In substituting for Ge in α-cristobalite GeO2 (P41212) (1 in 8) was studied in r2SCAN, where its net magnetic moment of the simulation cell (spin only) equals 1 Bohr magnetons and its maximum local spin moment equals 0.441 Bohr magnetons.